According to HISS, self-trapped holes (a peroxide at charge +2) in amorphous In-Ga oxide (In:Ga = 1:1) (on atoms within a few Å of an O site at the top of the valence band, originally bonded to In at 2.00 Å, In at 2.04 Å) (remark: a learned potential made the glass; not checked against measurements, and a related check on crystals missed; a single hole may be bound too weakly; one site in one model; includes a lasting rearrangement of the glass) has a charge-state transition level (+2/+1) under the CBM of 1.86 eV and a charge-state transition level (+2/+1) referenced to the VBM of 1.64 eV.